1. TaLaSr2O6 (C2/m, monoclinic): v2-sregTM electron effective mass 0.76 m_e
2. TiZnAg2Te4 (I-4, tetragonal): HSE06 hybrid DFT electron effective mass 0.59 m_e
3. Sc2CsRbSe4 (P-6m2, hexagonal): DFT (PBEsol) electron effective mass 0.57 m_e
4. AgK5O2S (P4/mmm, tetragonal): r2SCAN meta-GGA (remark: doubtful) electron effective mass 1.18 m_e
5. Sr2Y3ScO8 (Pmn21): HSE06 hybrid DFT electron effective mass 0.77 m_e
6. TlRbI2O6 (Pm, monoclinic): HSE12s electron effective mass 0.53 m_e
7. Rb4HI3 (Cmmm): r2SCAN meta-GGA (remark: doubtful) electron effective mass 0.95 m_e
8. KHBr2 (I4/mcm, tetragonal): r2SCAN+D3(BJ) electron effective mass 0.35 m_e
9. Ca6PtO8 (Fm-3m): DFT (PBEsol) electron effective mass 0.78 m_e
10. RuLa2LiO6 (C2/m, monoclinic): r2SCAN meta-GGA (remark: not the ground state; doubtful) electron effective mass 1.22 m_e
11. MgTl2SiS4 (I-42m, tetragonal): AM05 electron effective mass 0.29 m_e
12. Zn2Cu4SiGeSe5S3 (P1, triclinic): AM05 electron effective mass 0.11 m_e
13. AlGa2Y2N5 (R-3m, rhombohedral): DFT-LDA electron effective mass 0.32 m_e
14. MgCdO2 (Pmmn): MVS electron effective mass 0.27 m_e
15. CdMg2TeSe2 (P21, monoclinic): WC electron effective mass 0.15 m_e
16. Li6Br2ICl3 (P1, triclinic): DFT (PBEsol) electron effective mass 0.44 m_e
17. Al2BeTe3Se (P1, triclinic): r2SCAN meta-GGA electron effective mass 0.36 m_e
18. ZnCd2Mg2Te5 (I-4m2, tetragonal): MVS electron effective mass 0.21 m_e
19. Mg3Be3S5Te (P3m1, trigonal): r2SCAN meta-GGA electron effective mass 0.60 m_e
20. CaBaGe4Se10 (P1, triclinic): r2SCAN meta-GGA electron effective mass 0.40 m_e
21. Rb2P5N (Fmmm): DFT-LDA (remark: doubtful) electron effective mass 0.76 m_e
22. Cd4ZnS2Se3 (R3m, rhombohedral): r2SCAN+D3(BJ)-ATM electron effective mass 0.12 m_e
23. ordered ZnSe0.25Te0.75 (Amm2, orthorhombic): AM05 electron effective mass 0.09 m_e
24. Nb2InAlO8 (Cm, monoclinic): DFT-LDA (remark: doubtful) electron effective mass 2.12 m_e
25. CaSrSb (I4/mmm, tetragonal): r2SCAN meta-GGA (remark: doubtful) electron effective mass 0.68 m_e
26. Hf2H4SeS3 (Cm): rVV10 (remark: doubtful) electron effective mass 0.59 m_e
27. Hf2SnS6 (C2/m): vdW-DF3-opt1 electron effective mass 0.54 m_e
28. TlPbCsCl6 (P312, trigonal): r2SCAN meta-GGA electron effective mass 1.92 m_e
29. LiRb5O6 (Imm2, orthorhombic): vdW-DF2 electron effective mass 0.71 m_e
30. CuAl4InO8 (R3m): HSEsol electron effective mass 0.37 m_e
31. RbIrS2 (R-3m): r2SCAN+D3(BJ)-ATM electron effective mass 0.39 m_e
32. CdPb3STe3 (R3m, rhombohedral): HLE17 (remark: doubtful) electron effective mass 0.26 m_e